Simulation summary

GaAlPSb (P3m1, No. 156), strained +3.38% in shear between [1-100] and [0001]; MACE-MPA-0 (machine-learned potential); lowest ω_opt(Γ) (< 0 if imaginary): 64.42 cm⁻¹
PdCoNi₆ (P4/mmm, No. 123); SevenNet-l3i5 (machine-learned potential); lowest ω_opt(Γ) (< 0 if imaginary): 116.0 cm⁻¹
InGaSe₂, 2D sheet, +1% uniaxial strain along the shortest lattice vector; PET-OMat-S+D3(BJ) (machine-learned potential); lowest ω_opt(Γ) (< 0 if imaginary): 41.54 cm⁻¹
hcp Ru (P63/mmc), -3.6% biaxial strain in the (11-20) plane; GFN1-xTB (tight binding); lowest ω_opt(Γ) (< 0 if imaginary): 178.9 cm⁻¹